Simulation summary

Ca2Li2O3 in R-3m, no. 166; r²SCAN; energy gain upon hole self-trapping 0.38 eV; single-particle level of the hole polaron measured from the VBM 1.41 eV
LaThGeAs in P4/mmm; r²SCAN; volume per atom 28.9 Å³ per atom